rev-vdW-DF2//r²SCAN+rVV10 gives the reaction PH2(tBu) → PH2* + tBu* (PH2(tBu) = (tert-butyl)phosphine) on bare Si(100) in the p(2×2) buckled-dimer reconstruction (1.18 nm² periodic slab model) (remark: not checked against measurements) a final-state energy with products adsorbed, relative to reactants at infinite separation of -2.69 eV.